According to PBEsol, hexagonal CoPd₂Ni in #187 has a density of states within about 0.4 eV of the Fermi level of 1.302 states/eV per atom, a spin polarisation near the Fermi level of -69.68 % and a largest spin moment on one atom of 2.000 μB.
At the PBEsol level, a neutral vacant Ca site (next to 2 Au and 5 Ga) in orthorhombic Ca₄AuGa₃ in #25 (32-atom simulation cell) shows a density of states within about 0.4 eV of the Fermi level of 0.646 states/eV per atom.
At the HSE06 level, a neutral Ca-on-W antisite in CaW2B6 in Immm (27-atom cell) shows a density of states within about 0.4 eV of the Fermi level of 0.185 states/eV per atom.
At the HSE06 level, Se-site Cl (site 1 of 2) in tetragonal Y₄ZnSe₃ in #139 (sublattice concentration 1/12) shows a density of states within about 0.4 eV of the Fermi level of 0.341 states/eV per atom.